Calculated properties

1. monoclinic Sb2Se (P21/m): r²SCAN+rVV10 partial DOS of Sb 5s states at EF per eV and Sb atom 0.009, partial DOS of Sb 5p states at EF per eV and Sb atom 0.037, partial DOS of Se 4p states at EF per eV and Se atom 0.023
2. Fe3Pd4Cu (P4/mmm): r2SCAN partial DOS of Fe 3d states at EF per eV and Fe atom 0.86, partial DOS of Pd 4d states at EF per eV and Pd atom 0.21, partial DOS of Cu 3d states at EF per eV and Cu atom 0.19
3. monoclinic CoCuNiO4 (C2/m): r²SCAN+U partial DOS of Cu 3d states at EF per eV and Cu atom 0.21, partial DOS of Ni 3d states at EF per eV and Ni atom 0.28, partial DOS of Co 3d states at EF per eV and Co atom 0.11, partial DOS of O 2p states at EF per eV and O atom 0.17
4. Au2TeS (Cm): r²SCAN+rVV10 partial DOS of Au 5d states at EF per eV and Au atom 0.035, partial DOS of Te 5s states at EF per eV and Te atom 0.004, partial DOS of Te 5p states at EF per eV and Te atom 0.13, partial DOS of S 3p states at EF per eV and S atom 0.096
5. Y6Mg2ON (Fm-3m): r2SCAN partial DOS of Y 4d states at EF per eV and Y atom 0.62, partial DOS of O 2p states at EF per eV and O atom 0.011, partial DOS of N 2p states at EF per eV and N atom 0.019
6. trigonal V2W (P-3m1): r2SCAN partial DOS of V 3d states at EF per eV and V atom 1.26, partial DOS of W 5d states at EF per eV and W atom 0.41
7. monoclinic Al3C3Ta2Y4 (C2/c): r2SCAN partial DOS of Y 4d states at EF per eV and Y atom 0.43, partial DOS of Ta 5d states at EF per eV and Ta atom 0.49, partial DOS of Al 3p states at EF per eV and Al atom 0.24, partial DOS of C 2p states at EF per eV and C atom 0.094
8. hexagonal CuGa2PtTi2 (P-6m2): r2SCAN partial DOS of Ti 3d states at EF per eV and Ti atom 0.76, partial DOS of Pt 5d states at EF per eV and Pt atom 0.18, partial DOS of Cu 3d states at EF per eV and Cu atom 0.13, partial DOS of Ga 4s states at EF per eV and Ga atom 0.011, partial DOS of Ga 4p states at EF per eV and Ga atom 0.23
9. tetragonal Ge3HfIr4La2 (P-4m2): r2SCAN partial DOS of La 5d states at EF per eV and La atom 0.49, partial DOS of La 4f states at EF per eV and La atom 0.081, partial DOS of Hf 5d states at EF per eV and Hf atom 0.50, partial DOS of Ir 5d states at EF per eV and Ir atom 0.28, partial DOS of Ge 4s states at EF per eV and Ge atom 0.031, partial DOS of Ge 4p states at EF per eV and Ge atom 0.29
10. tetragonal In5SnSr2 (I4mm): r2SCAN partial DOS of Sr 4d states at EF per eV and Sr atom 0.39, partial DOS of In 5s states at EF per eV and In atom 0.046, partial DOS of In 5p states at EF per eV and In atom 0.30, partial DOS of Sn 5s states at EF per eV and Sn atom 0.020, partial DOS of Sn 5p states at EF per eV and Sn atom 0.16
11. BaAu3Al (Immm): r2SCAN partial DOS of Ba 5d states at EF per eV and Ba atom 0.56, partial DOS of Au 5d states at EF per eV and Au atom 0.059, partial DOS of Al 3p states at EF per eV and Al atom 0.44
12. cubic CrSnV6 (Pm-3): r2SCAN partial DOS of V 3d states at EF per eV and V atom 0.52, partial DOS of Cr 3d states at EF per eV and Cr atom 0.28, partial DOS of Sn 5s states at EF per eV and Sn atom 0.009, partial DOS of Sn 5p states at EF per eV and Sn atom 0.062
13. tetragonal ordered TiCuGe0.5Si0.5As (P-4m2): r2SCAN partial DOS of Ti 3d states at EF per eV and Ti atom 0.54, partial DOS of Cu 3d states at EF per eV and Cu atom 0.045, partial DOS of Ge 4s states at EF per eV and Ge atom 0.021, partial DOS of Ge 4p states at EF per eV and Ge atom 0.11, partial DOS of Si 3p states at EF per eV and Si atom 0.12, partial DOS of As 4s states at EF per eV and As atom 0.003
14. monoclinic Al2Au12Zn5 (C2/m): r2SCAN partial DOS of Au 5d states at EF per eV and Au atom 0.067, partial DOS of Zn 3d states at EF per eV and Zn atom 0.005, partial DOS of Al 3p states at EF per eV and Al atom 0.31
15. Cu2AuZn3 (Cmmm): r2SCAN partial DOS of Cu 3d states at EF per eV and Cu atom 0.074, partial DOS of Au 5d states at EF per eV and Au atom 0.060, partial DOS of Zn 3d states at EF per eV and Zn atom 0.006
16. orthorhombic ordered CaGa0.5Al0.5 (Cmcm): r2SCAN partial DOS of Ca 3d states at EF per eV and Ca atom 0.47, partial DOS of Ga 4s states at EF per eV and Ga atom 0.028, partial DOS of Ga 4p states at EF per eV and Ga atom 0.47, partial DOS of Al 3p states at EF per eV and Al atom 0.43
17. tetragonal Ge2HfNb2 (P4/mbm): r2SCAN partial DOS of Hf 5d states at EF per eV and Hf atom 0.31, partial DOS of Nb 4d states at EF per eV and Nb atom 0.36, partial DOS of Ge 4s states at EF per eV and Ge atom 0.003, partial DOS of Ge 4p states at EF per eV and Ge atom 0.043
18. orthorhombic AuCuSe3 (Pnma): r2SCAN partial DOS of Cu 3d states at EF per eV and Cu atom 0.28, partial DOS of Au 5d states at EF per eV and Au atom 0.14, partial DOS of Se 4p states at EF per eV and Se atom 0.38
19. tetragonal IrRuSn2Sr (P4/nmm): r2SCAN partial DOS of Sr 4d states at EF per eV and Sr atom 0.32, partial DOS of Ru 4d states at EF per eV and Ru atom 1.08, partial DOS of Ir 5d states at EF per eV and Ir atom 0.63, partial DOS of Sn 5s states at EF per eV and Sn atom 0.052, partial DOS of Sn 5p states at EF per eV and Sn atom 0.39
20. MgAg2In2 (Pmmn): r2SCAN partial DOS of Ag 4d states at EF per eV and Ag atom 0.039, partial DOS of In 5s states at EF per eV and In atom 0.075, partial DOS of In 5p states at EF per eV and In atom 0.41
21. orthorhombic AlBaBi2 (Cmcm): r²SCAN+rVV10 partial DOS of Ba 5d states at EF per eV and Ba atom 0.16, partial DOS of Al 3p states at EF per eV and Al atom 0.18, partial DOS of Bi 6s states at EF per eV and Bi atom 0.038, partial DOS of Bi 6p states at EF per eV and Bi atom 0.33
22. Sc2Hf5Zr4 (C2/m): r2SCAN partial DOS of Sc 3d states at EF per eV and Sc atom 1.13, partial DOS of Hf 5d states at EF per eV and Hf atom 1.14, partial DOS of Zr 4d states at EF per eV and Zr atom 1.42
23. tetragonal AuBaGaZn2 (I4mm): r2SCAN partial DOS of Ba 5d states at EF per eV and Ba atom 0.83, partial DOS of Au 5d states at EF per eV and Au atom 0.058, partial DOS of Zn 3d states at EF per eV and Zn atom 0.008, partial DOS of Ga 4s states at EF per eV and Ga atom 0.042, partial DOS of Ga 4p states at EF per eV and Ga atom 0.78
24. orthorhombic AuCNb3 (Cmcm): r2SCAN partial DOS of Nb 4d states at EF per eV and Nb atom 0.95, partial DOS of Au 5d states at EF per eV and Au atom 0.19, partial DOS of C 2p states at EF per eV and C atom 0.061